Calculated properties

[a learned potential] amorphous Sb25Si7Se55.1Te12.9 (remark: the network and its density may be an artifact of the potential): average coordination number = 2.511